Computed values

When FrGaSe$_{2}$ (space group C2/c) is calculated with r2SCAN + spin-orbit coupling, the energy separation of the spin-split valence bands is 0.00 meV, the α (VB spin splitting) is 0.00 eV Å, the energy separation of the spin-split conduction bands is 0.00 meV and the linear spin-splitting coefficient of the conduction band is 0.00 eV Å.
When C$_{8}$H$_{12}$F$_{6}$N$_{4}$O$_{6}$S$_{2}$Zn (space group P$\bar{1}$) is calculated with r2SCAN + spin-orbit coupling, the energy separation of the spin-split valence bands is 0.00 meV, the α (VB spin splitting) is 0.00 eV Å, the energy separation of the spin-split conduction bands is 0.00 meV and the linear spin-splitting coefficient of the conduction band is 0.00 eV Å.
We ran r2SCAN + spin-orbit coupling on C$_{30}$H$_{22}$N$_{8}$O$_{2}$ (space group P$\bar{1}$) and found that its energy separation of the spin-split valence bands is 0.00 meV, its α (VB spin splitting) is 0.00 eV Å, its energy separation of the spin-split conduction bands is 0.00 meV and its linear spin-splitting coefficient of the conduction band is 0.00 eV Å.
When Ag$_{5}$Cl$_{2}$F$_{3}$ (space group C2/m) is calculated with r2SCAN + spin-orbit coupling, the energy separation of the spin-split valence bands is 0.00 meV, the α (VB spin splitting) is 0.00 eV Å, the energy separation of the spin-split conduction bands is 0.00 meV and the linear spin-splitting coefficient of the conduction band is 0.00 eV Å.